compound & case & theory & remark & log10 of the equilibrium fractional coverage by the intact molecule at 250 °C, ignoring reactions \\
\hline
a-Si3N4 slab terminated by NH2 (4.3 nm⁻²) and NH (4.3 nm⁻²) & SiHCl3 adsorbed, A = 1.16 nm², P = 10 Pa & transition-state theory on ωB97M-V//r2SCAN+rVV10 & not checked against measurements; includes a surface proton's move; one patch of a glass that a learned potential made; the slab has a lower form & -5.7 \\
non-crystalline SiO2 with 4.1 surface OH groups per square nanometer & Mo(CO)6 adsorbed on a full inhibitor layer of butyltrihydroxysilane (bound by Si(nBu)(OH)3 + H* → SiC4H11O2* + H2O; 2.8 per nm²), less one molecule per cell,, A = 1.45 nm², P = 10 Pa & transition-state theory on r2SCAN+rVV10 & not checked against measurements; one patch of a glass that a learned potential made; the slab has a lower form; with estimated vibrations & -5.7 \\
bare W(110) slab & dichlorobis(cyclopentadienyl)hafnium adsorbed on a full inhibitor layer of bis(dimethylamino)dimethylsilane (bound by SiMe2(NMe2)2 → SiC4H12N* + C2H6N*; 1.3 per nm²), less one molecule per cell,, A = 1.48 nm², P = 10 Pa & transition-state theory on optB88-vdW//r2SCAN+rVV10 & not checked against measurements; with estimated vibrations & 0.0 \\
bare Ru(0001) slab & RuO4 adsorbed on a full inhibitor layer of aniline (bound by aniline → C6H6N* + ½ H2; 1.9 per nm²), less one molecule per cell,, A = 1.57 nm², P = 10 Pa & transition-state theory on rev-vdW-DF2//r2SCAN+rVV10 & not checked against measurements; with estimated vibrations & 0.0 \\